| compound | theory | remark | result |
|---|---|---|---|
| a-Ga0.13Ge0.31Te0.134Se0.426 | a learned potential | - | mass density (ρ) 4.781 g/cc; number density 34.97 atoms/nm³; average coordination number 3.031 |
| amorphous Ca36Al34Si30 oxynitride with 31% N | r2SCAN+rVV10 | a learned potential made the glass | mass density (ρ) 2.944 g/cc; elastic modulus (E) 115 GPa; avg. CN of cations 4.77; average bond length d_avg 2.058 Å; formation energy relative to the pure elements -2.62 eV/atom |
| amorphous Ti91Hf9 oxide | r2SCAN+rVV10 | a learned potential made the glass | mass density (ρ) 4.452 g/cc; elastic modulus (E) 118 GPa; avg. CN of cations 5.80; average bond length d_avg 1.959 Å; formation energy relative to the pure elements -3.33 eV/atom |
| amorphous Si oxynitride with 76% N | r2SCAN+rVV10 | a learned potential made the glass | mass density (ρ) 2.953 g/cc; elastic modulus (E) 221 GPa; avg. CN of cations 4.04; average bond length d_avg 1.721 Å; formation energy relative to the pure elements -1.45 eV/atom |